- In-Ga-Zn oxide (amorphous, 2:2:1 metal atomic ratio), O atom (bonded to 1 In, 1 Ga and 2 Zn at 1.87 to 2.21 Å), quenched, defect-free, sample ID 1: r²SCAN with semicore states (remark: such values missed their lab check; a learned potential made the glass) NQCC C_Q for ¹⁷O 3.35 MHz